Compound & Symmetry & Method & Calculated Eg^dir − Eg (TASK) [eV] \\
\hline
tetragonal AlKTe2 & I4/mcm, No. 140 & TASK & 0.06 \\
BaY3F11 & P-1 & TASK & 0.02 \\
monoclinic Cu2B2TeS3 & C2, No. 5 & TASK & 0.00 \\
K2Zn3SnP4 & Cm & TASK & 0.00 \\
orthorhombic SnZn2SiN4 & Pmn2_1, No. 31 & TASK & 0.00 \\
AlTa2O6 & P42/mnm & TASK & 0.01 \\
monoclinic ZrO2 & P21/c & TASK & 0.04 \\
SnV4O12 & P-1 & TASK & 0.01 \\
rhombohedral ordered Cd0.8Zn0.2Se & R3m, No. 160 & TASK & 0.00 \\
orthorhombic NbI2Br2 & Immm, No. 71 & TASK & 0.02 \\
cubic potassium metatantalate & - & TASK & 0.64 \\
orthorhombic ScAsO3 & Pnma, No. 62 & TASK & 0.48 \\
tetragonal SnGa2MgN4 & I-42m, No. 121 & TASK & 0.00 \\
scheelite-type lutetium vanadate & - & TASK & 0.00 \\
Sr3(AsO4)2 & R-3m & TASK & 0.07 \\
beta-trilithium vanadate & - & TASK & 0.06 \\